## As2W in C2/m, (001) biaxial strain, ε∥ = +2.4%, ε⊥ = 0
HSE06 results
electronic DOS in a window of about ±0.2 eV centered on the Fermi energy: 0.320 states/eV per atom